Simulation summary

1. atomic N adsorbed on hydroxylated α-Al2O3(0001), with 5.1 terminal OH and 5.1 bridging OH per nm², coverage 0.73 per nm²: r2SCAN+rVV10 (remark: at best metastable, as a reacted form is lower in r2SCAN+rVV10) q_ads (Bader, net) -0.04 e, VL shift upon adsorption -0.01 eV, absolute value of the Hirshfeld magnetic moment on the adsorbate 2.80 Bohr magnetons
2. non-crystalline In–Ga–Zn oxide with [In]:[Ga]:[Zn] = 3:1:1, O atom (bonded to 3 In and 1 Ga; 3.76 Å from the defect) at an O vacancy holding two H (charge 0; as two H on metals; the missing O was bonded to 4 In; nearest metals In at 2.1 Å, In at 2.2 Å, In at 2.4 Å, In at 2.6 Å and In at 3.8 Å): r2SCAN (remark: such values missed their lab check; a learned potential made the glass; the structure isn't a minimum in HSE06) nuclear quadrupole coupling constant C_Q of ¹⁷O -1.52 MHz, electric-field-gradient (EFG) asymmetry η 0.82
3. coherent epitaxial Si0.5Ge0.5 film on Si(001), Ge atom (bonded to 3 Si at 2.38 to 2.42 Å and 1 Ge at 2.43 Å; 3.8 Å from the defect's centre; 0.7 Å into the Si0.5Ge0.5 from the interface) at a Ge vacancy (charge -1; spin moment 1 μB; 3.5 Å into the Si0.5Ge0.5 from the interface) in a stack: HSE06 ΔSCF (remark: atoms' shifts narrowly missed their lab check; one small model of the interface; the mean of any spin-split line) shift in the germanium 2p core-electron binding energy from its mean inside the pristine Si0.5Ge0.5 -0.34 eV
4. hexagonal lanthanum oxide (P-3m1), Al-N pair (Al_{La}–N_{O}), charge -1, on the O site with 4 La at 2.37 to 2.45 Å, atom: Al with 3 O at 1.82 to 1.85 Å, 1 N at 1.86 Å and 1 La at 3.20 Å, part of the defect: r2SCAN ΔSCF (remark: such values missed their lab check, which had only other elements) Al 2p binding energy minus that of aluminum substituting for lanthanum in charge state 0 -0.55 eV, Al 2p BE shift due to initial-state effects, relative to the Al-on-La defect at q = 0 -0.33 eV, final-state component of the Al 2p CLS (vs. Al_La with q = 0) -0.22 eV